| Formula | Symmetry | Method | Remark | Largest atomic magnetic moment [Bohr magnetons] | Saturation magnetisation μ_0M_s [T] | Energetic preference for ferromagnetism over the lowest-lying alternative ordering [meV per magnetic atom] |
|---|---|---|---|---|---|---|
| SrNiHf7O16 | P1 | r2SCAN meta-GGA | the magnetic order is undecided | 1.59 | 0.08 | 0.0 |